- amorphous oxide with a metal composition of In:Ga:Zn = 5:1:6, Zn atom (bonded to 4 O; 2.70 Å from the defect) at interstitial H (charge -1; as a hydroxyl; nearest metals Zn at 2.2 Å, Zn at 2.4 Å, In at 2.5 Å, Zn at 2.7 Å and In at 2.7 Å): LAK on r2SCAN geometries (remark: such values missed their lab check; a learned potential made the glass; it may ionize in a larger cell; metals trap two of the electrons, and in HSE06 such forms are almost never as stable as charge +1) quadrupole coupling C_Q of ⁶⁷Zn 36.7 MHz
- amorphous InGaZnO4, Zn atom (bonded to 4 O; 3.92 Å from the defect) at an O vacancy with one H 2.3 Å away (charge +1; as H on metal; the missing O was bonded to 1 In, 1 Ga and 2 Zn; the metals nearest to the vacant site are Ga at 2.0 Å, Zn at 2.2 Å, Zn at 2.4 Å, In at 3.0 Å and Ga at 3.1 Å): HSE06 on r2SCAN geometries (remark: such values missed their lab check; a learned potential made the glass) quadrupole coupling C_Q of ⁶⁷Zn 28.4 MHz
- a-Ga-Zn-O (cation ratio Ga:Zn = 1:5), Zn atom (bonded to 3 O; to 4 O without the defect; 1.51 Å from the defect) at an O vacancy (charge 0; the missing O was bonded to 4 Zn; nearest metals Zn at 1.5 Å, Zn at 1.8 Å, Zn at 1.9 Å, Zn at 2.5 Å and Zn at 3.3 Å): r2SCAN meta-GGA (remark: such values missed their lab check; a learned potential made the glass) quadrupole coupling C_Q of ⁶⁷Zn -16.1 MHz, field-gradient asymmetry η 0.28
- amorphous In-Ga-Zn oxide (In:Ga:Zn = 4:2:3), Zn atom (bonded to 4 O; 3.40 Å from the defect) at an O vacancy holding two H (charge 0; as two H on metals; the missing O was bonded to 1 In, 1 Ga and 2 Zn; nearest metals Ga at 1.6 Å, Zn at 1.9 Å, In at 2.5 Å, Zn at 2.7 Å and Zn at 3.4 Å): r2SCAN meta-GGA (remark: such values missed their lab check; a learned potential made the glass) quadrupole coupling C_Q of ⁶⁷Zn 8.3 MHz, field-gradient asymmetry η 0.28
- a-In-Zn-O (cation ratio In:Zn = 1:3), Zn atom (bonded to 4 O and 1 H; to 5 O without the defect; 2.13 Å from the defect) at interstitial H (charge -1; as H on metal; nearest metals Zn at 1.5 Å, Zn at 1.8 Å, Zn at 2.1 Å, Zn at 2.7 Å and Zn at 3.1 Å): r2SCAN meta-GGA (remark: such values missed their lab check; a learned potential made the glass; usually not the lowest form at this charge; the sign means little, as η is near 1) quadrupole coupling C_Q of ⁶⁷Zn 24.6 MHz, field-gradient asymmetry η 0.92
- amorphous Ga-Zn oxide (Ga:Zn = 1:2), Zn atom (bonded to 4 O; to 5 O without the defect; 2.38 Å from the defect) at an O vacancy (charge 0; the missing O was bonded to 1 Ga and 3 Zn; nearest metals Zn at 1.4 Å, Ga at 1.7 Å, Zn at 1.9 Å, Zn at 2.4 Å and Zn at 3.4 Å): HSE06 on r2SCAN geometries (remark: such values missed their lab check; a learned potential made the glass) quadrupole coupling C_Q of ⁶⁷Zn -27.7 MHz
- amorphous In-Zn oxide (In:Zn = 2:1), Zn atom (bonded to 4 O; 3.16 Å from the defect) at interstitial H (charge -1; as H on metal; nearest metals In at 1.9 Å, In at 2.0 Å, Zn at 2.9 Å, In at 3.1 Å and In at 3.1 Å): LAK on r2SCAN geometries (remark: such values missed their lab check; a learned potential made the glass; usually not the lowest form at this charge) quadrupole coupling C_Q of ⁶⁷Zn 28.2 MHz
- a-In-Zn-O (cation ratio In:Zn = 1:1), Zn atom (bonded to 4 O at 1.93 to 2.04 Å), no defects, quench #7: HSE06 on r2SCAN geometries (remark: such values missed their lab check; a learned potential made the glass) quadrupole coupling C_Q of ⁶⁷Zn 11.6 MHz
- amorphous In-Ga-Zn oxide (In:Ga:Zn = 2:1:2), Zn atom (bonded to 4 O; 3.57 Å from the defect) at interstitial H (charge -1; as H on metal; nearest metals Zn at 1.7 Å, Zn at 1.7 Å, In at 3.2 Å, In at 3.2 Å and Zn at 3.5 Å): LAK on r2SCAN geometries (remark: such values missed their lab check; a learned potential made the glass; usually not the lowest form at this charge) quadrupole coupling C_Q of ⁶⁷Zn 22.5 MHz
- amorphous oxide with a metal composition of In:Ga:Zn = 1:3:6, Zn atom (bonded to 4 O at 1.92 to 2.06 Å), no defects, quench #5: HSE06 on r2SCAN geometries (remark: such values missed their lab check; a learned potential made the glass; the sign means little, as η is near 1) quadrupole coupling C_Q of ⁶⁷Zn 14.9 MHz
- a-In-Zn-O (cation ratio In:Zn = 1:2), Zn atom (bonded to 4 O at 1.92 to 2.16 Å), no defects, quench #4: r2SCAN meta-GGA (remark: such values missed their lab check; a learned potential made the glass) quadrupole coupling C_Q of ⁶⁷Zn 25.8 MHz, field-gradient asymmetry η 0.75
- amorphous oxide with a metal composition of In:Ga:Zn = 5:1:3, Zn atom (bonded to 4 O; 2.87 Å from the defect) at interstitial H (charge +1; as a hydroxyl; nearest metals In at 2.5 Å, Ga at 2.5 Å, Zn at 2.9 Å, In at 2.9 Å and In at 3.1 Å): LAK on r2SCAN geometries (remark: such values missed their lab check; a learned potential made the glass; includes a lasting rearrangement of the glass) quadrupole coupling C_Q of ⁶⁷Zn -28.1 MHz
- amorphous oxide with a metal composition of In:Ga:Zn = 3:2:1, Zn atom (neighbours O at 2.03, 2.05, 2.07, 2.29 and 2.31 Å; H at 1.69 Å; nearest metal Zn at 2.77 Å; 1.69 Å from the defect) at an O vacancy holding one H (charge -1; as H on metal; the missing O was bonded to 1 In, 2 Ga and 1 Zn; nearest metals Ga at 1.8 Å, In at 1.9 Å, Ga at 2.3 Å, Zn at 2.3 Å and Ga at 3.5 Å): HSE06 on r2SCAN geometries (remark: such values missed their lab check; a learned potential made the glass; metals trap two of the electrons, and in HSE06 such forms are almost never as stable as charge +1) quadrupole coupling C_Q of ⁶⁷Zn -7.7 MHz, field-gradient asymmetry η 0.79
- amorphous In-Ga-Zn oxide (In:Ga:Zn = 1:3:2), Zn atom (bonded to 4 O at 1.89 to 1.98 Å), defect-free, quenched sample 6: r2SCAN meta-GGA (remark: such values missed their lab check; a learned potential made the glass) quadrupole coupling C_Q of ⁶⁷Zn 22.0 MHz, field-gradient asymmetry η 0.83
- a-Ga-Zn-O (cation ratio Ga:Zn = 1:1), Zn atom (bonded to 4 O; 3.85 Å from the defect) at an O vacancy holding two H (charge +2; as one H on metal and a hydroxyl; the missing O was bonded to 2 Ga and 1 Zn; nearest metals Ga at 1.8 Å, Zn at 2.2 Å, Ga at 2.9 Å, Zn at 3.1 Å and Ga at 3.2 Å): LAK on r2SCAN geometries (remark: such values missed their lab check; a learned potential made the glass) quadrupole coupling C_Q of ⁶⁷Zn -27.5 MHz
- a-Ga-Zn-O (cation ratio Ga:Zn = 5:1), Zn atom (bonded to 4 O; 3.79 Å from the defect) at an O vacancy (charge +2; the missing O was bonded to 2 Ga and 1 Zn; nearest metals Ga at 1.6 Å, Ga at 2.4 Å, Zn at 2.8 Å, Ga at 3.4 Å and Ga at 3.6 Å): HSE06 on r2SCAN geometries (remark: such values missed their lab check; a learned potential made the glass) quadrupole coupling C_Q of ⁶⁷Zn 11.1 MHz
- amorphous oxide with a metal composition of In:Ga:Zn = 1:1:4, Zn atom (bonded to 4 O at 1.93 to 1.98 Å), no defects, quench #5: r2SCAN meta-GGA (remark: such values missed their lab check; a learned potential made the glass) quadrupole coupling C_Q of ⁶⁷Zn -17.0 MHz, field-gradient asymmetry η 0.53
- amorphous In-Ga-Zn oxide (In:Ga:Zn = 1:2:1), Zn atom (bonded to 5 O; to 4 O without the defect; 3.82 Å from the defect) at an O vacancy holding two H (charge 0; as two H on metals; the missing O was bonded to 2 In, 1 Ga and 1 Zn; nearest metals Zn at 2.1 Å, In at 2.2 Å, Ga at 2.3 Å, In at 2.4 Å and In at 3.3 Å): r2SCAN meta-GGA (remark: such values missed their lab check; a learned potential made the glass) quadrupole coupling C_Q of ⁶⁷Zn -23.9 MHz, field-gradient asymmetry η 0.44
- amorphous In-Ga-Zn oxide (In:Ga:Zn = 2:1:3), Zn atom (bonded to 4 O; to 5 O without the defect; 2.00 Å from the defect) at an O vacancy holding one H (charge -1; as H on metal; the missing O was bonded to 1 In and 3 Zn; nearest metals In at 1.6 Å, Zn at 2.0 Å, Zn at 2.0 Å, Zn at 2.2 Å and Zn at 3.1 Å): r2SCAN meta-GGA (remark: such values missed their lab check; a learned potential made the glass; it may ionize in a larger cell; metals trap two of the electrons, and in HSE06 such forms are almost never as stable as charge +1) quadrupole coupling C_Q of ⁶⁷Zn -21.2 MHz, field-gradient asymmetry η 0.18
- amorphous oxide with a metal composition of In:Ga:Zn = 3:1:2, Zn atom (bonded to 4 O; 3.22 Å from the defect) at interstitial H (charge +1; as a hydroxyl; nearest metals In at 2.4 Å, In at 2.4 Å, Ga at 2.4 Å, Zn at 2.6 Å and Zn at 3.2 Å): r2SCAN meta-GGA (remark: such values missed their lab check; a learned potential made the glass) quadrupole coupling C_Q of ⁶⁷Zn -22.0 MHz, field-gradient asymmetry η 0.51
- amorphous oxide with a metal composition of In:Ga:Zn = 1:1:2, Zn atom (bonded to 4 O; 3.77 Å from the defect) at an O vacancy (charge +2; the missing O was bonded to 1 Ga and 2 Zn; nearest metals Zn at 2.4 Å, Zn at 2.5 Å, Ga at 3.0 Å, Zn at 3.1 Å and Ga at 3.3 Å): r2SCAN meta-GGA (remark: such values missed their lab check; a learned potential made the glass) quadrupole coupling C_Q of ⁶⁷Zn -23.9 MHz, field-gradient asymmetry η 0.80
- a-In-Zn-O (cation ratio In:Zn = 1:5), Zn atom (neighbours O at 1.94, 1.96, 1.96 and 2.11 Å; nearest metal Zn at 2.72 Å; 2.5 Å from the defect) at an O vacancy (charge +2; the missing O was bonded to 4 Zn; nearest metals Zn at 2.1 Å, Zn at 2.4 Å, Zn at 2.5 Å, Zn at 3.1 Å and Zn at 3.2 Å): LAK on r2SCAN geometries (remark: such values missed their lab check; a learned potential made the glass; includes a lasting rearrangement of the glass) quadrupole coupling C_Q of ⁶⁷Zn 21.1 MHz, field-gradient asymmetry η 0.54
- amorphous In-Ga-Zn oxide (In:Ga:Zn = 10:1:1), Zn atom (neighbours O at 2.09, 2.11, 2.13, 2.17 and 2.40 Å; H at 1.78 Å; nearest metal Zn at 2.78 Å; 1.78 Å from the defect) at interstitial H (charge -1; as H on metal; nearest metals Zn at 1.8 Å, In at 1.9 Å, In at 2.9 Å, In at 3.3 Å and In at 3.4 Å): LAK on r2SCAN geometries (remark: such values missed their lab check; a learned potential made the glass; the structure isn't a minimum in HSE06; usually not the lowest form at this charge; the sign means little, as η is near 1) quadrupole coupling C_Q of ⁶⁷Zn 9.3 MHz, field-gradient asymmetry η 0.89
- amorphous Ga-Zn oxide (Ga:Zn = 2:1), Zn atom (bonded to 4 O; 3.51 Å from the defect) at an O vacancy holding two H (charge +2; as one H on metal and a hydroxyl; the missing O was bonded to 2 Ga and 2 Zn; nearest metals Ga at 1.7 Å, Ga at 2.3 Å, Zn at 2.4 Å, Zn at 2.5 Å and Ga at 3.5 Å): HSE06 on r2SCAN geometries (remark: such values missed their lab check; a learned potential made the glass) quadrupole coupling C_Q of ⁶⁷Zn -12.4 MHz